Calculated properties

r2SCAN+rVV10 gives MoOCl4 on clean monoclinic HfO2(-111) (undissociated, 0.76 molecules/nm²) a deformation energy of the surface of 2.10 eV, a ΔE_def of the adsorbate of 2.63 eV, an adsorbate-surface interaction energy E_int at the adsorbed geometry of -7.84 eV, a non-local dispersion part of the adsorption energy of -0.60 eV, an adsorption-induced change in zero-point energy of 0.03 eV and a maximum harmonic frequency of the adsorbate of 1020 cm^-1.
r2SCAN+rVV10 predicts that CH3 adsorbate on Si(111) with a complete Si–H termination layer (undissociated, 0.87 molecules/nm²) (remark: at best metastable, as a reacted form is lower in r2SCAN+rVV10; a bond of the surface opens) has a deformation energy of the surface of 2.10 eV, a ΔE_def of the adsorbate of 0.37 eV, an adsorbate-surface interaction energy E_int at the adsorbed geometry of -2.95 eV, a non-local dispersion part of the adsorption energy of -0.12 eV, an adsorption-induced change in zero-point energy of 0.18 eV and a maximum harmonic frequency of the adsorbate of 3138 cm^-1.
r2SCAN+rVV10 predicts that the β-Si3N4(10-10) surface bearing 4.5 NH2 and 4.5 NH per nm², with adsorbed PH3 (undissociated, 0.76 molecules/nm²) has a deformation energy of the surface of 0.02 eV, a ΔE_def of the adsorbate of 0.00 eV, an adsorbate-surface interaction energy E_int at the adsorbed geometry of -0.34 eV, a non-local dispersion part of the adsorption energy of -0.17 eV, an adsorption-induced change in zero-point energy of 0.04 eV and a maximum harmonic frequency of the adsorbate of 2398 cm^-1.